Computed values

When hexagonal V2NP (space group P6_3/mmc) is calculated with PBEsol, the density of states within about 0.2 eV of the Fermi level is 0.634 states/eV per atom, the shear modulus (Hill average) is 128.0 GPa, the Young's modulus (Hill average) is 327.3 GPa, the elastic constant C11 is 376.8 GPa, the elastic constant C12 is 142.2 GPa and the elastic constant C13 is 197.1 GPa.

We ran r2SCAN+D3(BJ)-ATM+SOC on orthorhombic ordered Hf0.5Zr0.5B2 (space group Immm) and found that its density of states within about 0.2 eV of the Fermi level is 0.098 states/eV per atom.

We ran SCAN on CdCuZn2 (space group P4/mmm) (on the lattice of AgCuZn2) and found that its density of states within about 0.2 eV of the Fermi level is 0.155 states/eV per atom.

When monoclinic strontium zinc germanide SrZn2Ge2 (space group C2/m) is calculated with SCAN, the density of states within about 0.2 eV of the Fermi level is 0.146 states/eV per atom.